DFT-PBEsol predicts that the (010) surface of Ti6CoCu5 in Cmm2 (6.5 Å film) has a surface formation energy of 1.90 J/m^2.